According to DFT (r2SCAN), TiCrO₃ [R3c] has a density of 4.92 g/cm³, an energy above competing phases of 28 meV/atom, a cohesive energy of 6.12 eV/atom and a states at Fermi level of 0.11 per eV per atom.
At the DFT (r2SCAN) level, Zr₄EuS₅ [P6₃/mmc] shows a density of 5.95 g/cm³, an energy above competing phases of 83 meV/atom, a cohesive energy of 5.87 eV/atom and a states at Fermi level of 0.07 per eV per atom.
At the DFT-PBE level, Cs2LiNdF6 [Fm-3m] (remark: 4f levels left out) shows a computed band gap of 7.0 eV.
At the r2SCAN+D4 level, AlLiSi₂O₆ [C222] shows a formation energy of -3.0 eV per atom. Experimentally, AlLiSi2O6 (α-spodumene, C2/c) has a formation enthalpy of -3.166 eV/atom.
At the DFT (r2SCAN) level, ReMo₃ [Pm-3n] shows a magnetic moment of 0.0 μB per atom.
According to r2SCAN+U, K2WF7 [P21] (remark: the magnetic order is undecided) has a magnetic moment of 0.1 μB per atom.
At the r2SCAN+rVV10 with independent particles and HSE06's gap, at 589 nm level, vacancy-ordered double perovskite Rb2PtBr6 [Fm-3m] (gap: HSE06, wavelength: 589, thickness: 500) shows a refractive index at 589 nm, if that lies below the direct gap of 2.29 and a birefringence at 589 nm, if that lies below the direct gap of 0.000.
According to r2SCAN+U+rVV10, CrSrHO₂ [P4/mmm] has a density of 5.26 g/cm³ and an energy above competing phases of -83 meV/atom.
At the DFT-PBE level, Sn₄SrRb₂ [P6₃mc] (no spin) shows a volume of 39 Å³ per atom.
According to hybrid DFT (HSE06), InBi₂O₃I₃ [Pmmn] has a computed least direct gap of 2.26 eV.
At the DFT (r2SCAN) level, FeLi₂Si₅O₁₂ [C2] (remark: the magnetic order is undecided) shows a magnetic moment of 0.2 μB per atom.
At the r2SCAN+rVV10 level, NiLaNaO₄ [P4/nmm] (remark: the magnetic order is undecided) shows a largest atomic moment of 0.07 μB, a magnetisation of 0.01 T, a size of the spin polarisation at Fermi level of 42 % and a lead of parallel spins over the best other order of 0.0 meV per magnetic atom.
At the r2SCAN+rVV10 level, Cu2(AsO4)Br [P21/m] shows a largest atomic moment of 0.66 μB, a magnetisation of 0.00 T and a lead of parallel spins over the best other order of -3 meV per magnetic atom.
According to DFT-PBE, Ag2CaZrO4 [C2/m] has a computed least direct gap of 2.26 eV.
At the DFT (r2SCAN) level, MnCrS2 [C2/m] shows a largest atomic moment of 4.26 μB, a magnetisation of 0.18 T, a size of the spin polarisation at Fermi level of 100 % and a lead of parallel spins over the best other order of -154 meV per magnetic atom.
At the DFT (r2SCAN) level, InHg₂CuSe₄ [I-42m] shows a density of 6.89 g/cm³, an energy above competing phases of 2 meV/atom, a cohesive energy of 2.57 eV/atom and a states at Fermi level of 0.01 per eV per atom.
At the hybrid DFT (HSE06) level, ThLi₄GeN₄ [P2₁/m] shows a computed band gap of 2.8 eV.
According to DFT (r2SCAN), Ta₂CN [P4/mmm] has a magnetic moment of 0.0 μB per atom.
According to DFT-PBE, Au₂Cd₂I₅Br [F222] has a computed band gap of 3.2 eV.
At the DFT (r2SCAN) level, BiKCl₂F₆ [P6₃/mmc] shows a formation energy of -1.9 eV per atom.
At the r2SCAN+rVV10 level, K2AgVSe4 [Fddd] (no spin) shows a computed least direct gap of 1.29 eV.
At the r2SCAN+U level, AlFeLa₂O₆ [R-3] shows a density of 6.56 g/cm³ and an energy above competing phases of 21 meV/atom.
At the DFT (r2SCAN) level, RhSrF₇ [C2/m] shows a formation energy of -2.4 eV per atom.
According to hybrid DFT (HSE06), vacancy-ordered double perovskite cesium palladium(IV) bromide has a band gap by HSE06 of 1.50 eV. Experiment gives Cs2PdBr6 (Fm-3m) a band gap of 1.6 eV (vacancy-ordered perovskite, direct).
At the r2SCAN+rVV10 level, Mg₂KCsF₆ [Fm-3m] shows a formation energy of -3.6 eV per atom.
At the hybrid DFT (HSE06) level, Sn₄PdCs₄ [C2/c] shows a computed band gap of 1.1 eV.
At the DFT-PBE level, Y2WOs3 [P63/mmc] shows a volume of 19 Å³ per atom.
According to r2SCAN+rVV10, rock-salt mercury(II) telluride [Fm-3m] has a magnetic moment of 0.0 μB per atom.
At the r2SCAN+rVV10 level, Cs2TiI6 [Fm-3m] shows an electron mass in the lightest direction of 2.05 mₑ, an electron mass in the heaviest direction of 2.05 mₑ, a density-of-states mass of the electrons of 5.53 mₑ, an electrons' distance to the next band at their edge of 0.37 eV, an electrons' least distance to the next band, among the states near their edge of 0.00 eV and a hole mass in the lightest direction of 1.09 mₑ.
At the DFT-PBE level, KBF₄ (potassium borofluoride) [F-43m] shows a magnetic moment of 0.0 μB per atom.
At the r2SCAN+U level, CsMgFeF6 [Imma] shows a volume of 15 Å³ per atom.
According to DFT (r2SCAN), CsAu2Sb [I41/amd] has a formation energy of -0.4 eV per atom.